H interstitial near SiO₂ on both polar faces of GaN (SiO₂ on N-face GaN(0001̄), interface 2, 2.2 Å deep in the GaN, 1 N neighbours for q = +1, 3 Ga for q = -1) was studied in TASK (remark: one site in one model; the same calculation in HSE06 missed its lab check), where its E(+1/-1) − E_V, with E_V of GaN equals 2.59 eV.
Within TASK, interstitial H near the interface of Al2O3 on GaN(0001) (3.7 Å into the amorphous Al2O3 from interface 1, the Ga face, (0001), of GaN against Al2O3, bonded to 1 O at charge +1, bonded to 1 Al at charge -1) (remark: one site in one model; a metastable level in HSE06; the same calculation in HSE06 missed its lab check) is found to have an E(0/-1) − E_V, with E_V of GaN of 0.35 eV.